First-principles data

Mo3VS7Se [Cm], neutral Se-on-S antisite (site 3 of 7), 24-atom cell by GFN1-xTB (tight binding) (remark: doubtful: it relaxed to a cell whose proportions differ from the given one's by over 8%) -> D(E) averaged from about 0.4 eV below to about 0.4 eV above E_F 0.428 states/eV per atom
Nb3AsP2 [Imm2] by GGA-PBEsol -> D(E) averaged from about 0.4 eV below to about 0.4 eV above E_F 0.265 states/eV per atom
NbSiC2 [#186], Ta_Nb, substitution level 1/8 by GGA-PBEsol -> D(E) averaged from about 0.4 eV below to about 0.4 eV above E_F 0.376 states/eV per atom
WTaTe4 [#187], Ta_W^{×}, supercell of 24 atoms by WC (remark: doubtful) -> D(E) averaged from about 0.4 eV below to about 0.4 eV above E_F 0.593 states/eV per atom
TaNb2TiC4 [#10], Sc_Ta, substitution level 1/4 by r2SCAN+D3(BJ)+SOC -> D(E) averaged from about 0.4 eV below to about 0.4 eV above E_F 0.308 states/eV per atom
Ta2TiMoS8 [Pmm2] by LDA -> D(E) averaged from about 0.4 eV below to about 0.4 eV above E_F 0.620 states/eV per atom
TaSiC2 [#156] by GGA-PBEsol -> D(E) averaged from about 0.4 eV below to about 0.4 eV above E_F 0.303 states/eV per atom
Zr3CN [R-3], neutral C-on-N antisite, 30-atom cell by GGA-PBEsol -> D(E) averaged from about 0.4 eV below to about 0.4 eV above E_F 0.608 states/eV per atom
Mo2W3Nb2 [#42], Ta_Mo (site 1 of 2), 12.5% Ta doping by GGA-PBE -> D(E) averaged from about 0.4 eV below to about 0.4 eV above E_F 0.591 states/eV per atom
hcp strontium [#194] by LDA -> D(E) averaged from about 0.4 eV below to about 0.4 eV above E_F 1.078 states/eV per atom
Li2Si [#166] by GGA-PBE -> D(E) averaged from about 0.4 eV below to about 0.4 eV above E_F 0.182 states/eV per atom
PtTiSe4 [#164], As_Se (next to 3 Ti), substitution level 1/16 by rev-vdW-DF2 -> D(E) averaged from about 0.4 eV below to about 0.4 eV above E_F 0.265 states/eV per atom
Ge7C [Cm], Al substituting for Ge (site 6 of 7), 14.3% Al by GFN1-xTB (tight binding) -> D(E) averaged from about 0.4 eV below to about 0.4 eV above E_F 0.245 states/eV per atom
orthorhombic platinum silicide by WC -> D(E) averaged from about 0.4 eV below to about 0.4 eV above E_F 0.243 states/eV per atom
CoReP [#62] by GGA-PBE -> D(E) averaged from about 0.4 eV below to about 0.4 eV above E_F 0.815 states/eV per atom, Hill-averaged shear modulus G_H 105.2 GPa, Young's modulus E in the Hill approximation 280.2 GPa, ν (Hill average) 0.331, v_L (polycrystal) 5.708 km/s, polycrystalline transverse sound velocity 2.866 km/s
HfZr2N3 [I4/mmm], O substituting for N (next to 1 Hf and 5 Zr), 1 in 15 by r²SCAN -> D(E) averaged from about 0.4 eV below to about 0.4 eV above E_F 0.302 states/eV per atom
Ir4CuFeSe8 [#216], Fe_Ir^{×}, supercell of 28 atoms by GGA-PBE (remark: not the ground state) -> D(E) averaged from about 0.4 eV below to about 0.4 eV above E_F 0.570 states/eV per atom, degree of spin polarisation around E_F -29.79 %, net spin magnetization integrated over the cell 9.196 Bohr magnetons, largest single-site spin moment (m_max) 2.999 Bohr magnetons
Hf5CN4 [#71], V_N^{×} (site 2 of 2), supercell of 30 atoms by GGA-PBEsol -> D(E) averaged from about 0.4 eV below to about 0.4 eV above E_F 0.280 states/eV per atom
CaPd5Se [#123], Zn_Ca, substitution level 1/4 by r²SCAN -> D(E) averaged from about 0.4 eV below to about 0.4 eV above E_F 0.363 states/eV per atom
Hf8C3N5 [P-1] by r²SCAN -> D(E) averaged from about 0.4 eV below to about 0.4 eV above E_F 0.253 states/eV per atom
Au5Sb [R32], As substituting for Sb, 1 in 4 by GGA-PBEsol (remark: doubtful) -> D(E) averaged from about 0.4 eV below to about 0.4 eV above E_F 0.316 states/eV per atom
Hf8N5 [#115], C_N (site 3 of 4), substitution level 1/10 by GGA-PBEsol -> D(E) averaged from about 0.4 eV below to about 0.4 eV above E_F 0.430 states/eV per atom
A15 AuTi3, Hf_Ti, 16.7% Hf doping by LDA -> D(E) averaged from about 0.4 eV below to about 0.4 eV above E_F 1.043 states/eV per atom
SnTi2ZrTe8 [#10] by LDA -> D(E) averaged from about 0.4 eV below to about 0.4 eV above E_F 0.524 states/eV per atom